Within r2SCAN+rVV10, HfCl4 adsorbed on AlN(0001), with OH on three in four of the top Al atoms and H2O on the rest (coverage 1.00 per nm², intact) (remark: the slab has an unscreened polarization field; the surface is metastable, as it has a lower form; at best metastable, as a reacted form is lower in r2SCAN+rVV10; a bond of the surface opens) is found to have a Bader net charge on the adsorbed molecule or its fragments of -0.08 e and a shift in the local vacuum level above the surface upon adsorption of 1.96 eV.
Within ωB97M-V//ωB97X-D3(BJ), gaseous MoO2Me (name: methyldioxomolybdenum) is found to have a proportion of Mo 4d character in the vertically ionised molecular orbital of 58 %, a proportion of O 2p character in the vertically ionised molecular orbital of 19 %, a proportion of Mo 5s character in the vertically ionised molecular orbital of 16 %, a share of the vertical-ionization hole orbital not accounted for by the isolated atoms' occupied shells of 6 % and a root-mean-square (RMS) radius of the orbital from which the electron is removed in vertical ionization of 1.4 Å.
Within HSE06 + Boltzmann transport with a constant mean free path, orthorhombic B4Ti3 (space group Immm) (r2SCAN-relaxed structure, a < b < c) (remark: the same calculation in r2SCAN missed its lab check; so anisotropic that a polycrystal's value can lie far from the mean) is found to have an apparent carrier concentration from the magnitude of the mean Hall coefficient at 295 K of 3.12 ×10²² cm⁻³ and a Hall mobility per nanometre of carrier mean free path (T = 295 K) of 1.35 cm² V⁻¹ s⁻¹.
Within HISS, interstitial oxygen in amorphous indium gallium zinc oxide (In:Ga:Zn = 1:2:1) (at a site where it rests at charge 0 as a peroxide ion, with O bonded to In at 2.14 Å, In at 2.20 Å, and O bonded to Zn at 2.01 Å, Zn at 2.21 Å, In at 2.25 Å, Fermi level at the conduction band minimum, against ½O2) (remark: a learned potential made the glass; not checked against measurements, and a related check on crystals missed; a single hole may be bound too weakly; one site in one model) is found to have a formation energy at charge -1 of 0.09 eV.
The initial uptake of Ge2H6 with no inhibitor on bare Si0.5Ge0.5(100), with buckled dimers (p(2×2)) versus amorphous SiO2 with 4.1 OH per nm² (10 Pa precursor partial pressure) was studied in transition-state theory on rev-vdW-DF2//r2SCAN+rVV10 (no better than guessing on published processes) (remark: this method missed its lab check on sticking probabilities; first steps on ideal surfaces, not a film's selectivity; one patch of a glass that a learned potential made; the limits are for a further step that takes 1 s or no time; the slab has a lower form; this approach missed its lab check on selectivity; uptake on bare SiGe may be too low), where its lower limit of the log10 uptake rate ratio (bare SiGe to SiO2) at 400 °C equals 8.7, its lower limit of the log10 uptake rate ratio (bare SiGe to SiO2) at 500 °C equals 6.2, its lower limit of the log10 uptake rate ratio (bare SiGe to SiO2) at 600 °C equals 4.9, its upper bound on log10 of the uptake rate ratio of bare SiGe to SiO2 at 400 °C equals 10.5, its upper bound on log10 of the uptake rate ratio of bare SiGe to SiO2 at 500 °C equals 9.1 and its upper bound on log10 of the uptake rate ratio of bare SiGe to SiO2 at 600 °C equals 8.0.
Within optB86b-vdW on r2SCAN geometries, Mg dissolved in tetragonal CuAl2 (copper dialuminide) (space group I4/mcm) (rich limits from the elemental reference phases or the onset of spontaneous vacancy formation, neglecting secondary compound phases) (remark: the same calculation in r2SCAN missed its lab check; this route is in doubt) is found to have a Q (V_Al mechanism, equilibrium, Cu-rich, from the most stable site) of 1.60 eV and an equilibrium activation energy for diffusion by the Al vacancy mechanism, relative to its most stable site (Al-rich limit) of 1.84 eV.
Within B3LYP-D4/C-PCM with no outer waters, [CrF3(H2O)]- (solvent: water) (square planar, quintet) is found to have a highest harmonic vibrational frequency of 3828 cm⁻¹.
Within LC-ωPBE-D3(BJ)/SMD//B3LYP-D4, the aqueous cleavage of the Si-O bond of Si(OH)3-OH by HF (2 further explicit waters, etchant at 1 mol/L, associative path) (remark: this method missed its lab check) is found to have a free energy of activation ΔG_act (25 °C, max. rise from reactants or any prior minimum) of 70.0 kJ mol⁻¹ and a log10 of the per-bond transition state theory rate in s⁻¹ at 25 °C in 1 M etchant of 0.5.
Within transition-state theory on r2SCAN+rVV10, the reaction C6H6N* + H2O → aniline + OH* at a full inhibitor layer of aniline (bound by aniline + OH* → C6H6N* + H2O; 3.9 per nm²) on a-Ta2O5 slab with 4.7 surface OH per nm² (1.27 nm² supercell, gas pressure 10 Pa) (remark: this method missed its lab check on layers' densities and losses; one patch of a glass that a learned potential made; the loss may only thin the layer; the slab has a lower form) is found to have a log10 of the site-normalised net rate (s⁻¹) at 150 °C, parallel reactions not considered of 3.4, a log10 of the site-normalised net rate (s⁻¹) at 250 °C, parallel reactions not considered of 3.8, a log10 of the site-normalised net rate (s⁻¹) at 350 °C, parallel reactions not considered of 3.3 and a log10 of the site-normalised net rate (s⁻¹) at 450 °C, parallel reactions not considered of 3.0.
Within r2SCAN+rVV10, the etch step (*N)3SiF + HF(g) + HF(g) → (*N)2SiF2 + *NH + HF(g) (HF breaking the Si-N back bond, with a second HF as the proton's relay) on amorphous Si3N4 with 4.3 F and 4.3 NH per nm² (at the Si that starts bonded to F at 1.58, N at 1.73, N at 1.77 and N at 1.80 Å, whose 1.80 Å bond breaks, 1.16 nm² cell) (remark: one patch of a glass that a learned potential made; one site of one small amorphous model; the surface is metastable, as it has a lower form) is found to have an E_HOMO − E_vac of the slab before reaction of -6.24 eV, a lowest unoccupied orbital energy of the initial slab on the absolute vacuum scale of -2.20 eV, a change in the slab's outward dipole per simulation cell on going from the unreacted surface to the saddle point of -0.44 e Å and a Hirshfeld atomic charge q(N) of the reacting atom at the TS of -0.25 e.
the reaction Rh(acac)(CO)2* + H* → Rh(CO)2* + Hacac* on Al/Rh-terminated RhAl(110) (Hacac: acetylacetone (enol), acac: acetylacetonate) was studied in optB88-vdW//rev-vdW-DF2 (remark: this method puts whole depositions too far uphill), where its reaction energy for separately adsorbed reactants and products equals -0.15 eV.
Within ωB97M-V//ωB97X-D3(BJ), the gas-phase dissociative electron attachment e⁻ + Ti(SiH3)Cl3 → Ti(SiH3)Cl2⁻ + Cl (remark: not checked against measurements; unsure, as CCSD(T) disagrees) is found to have a 0 K thermochemical limit for the reaction of 1.80 eV.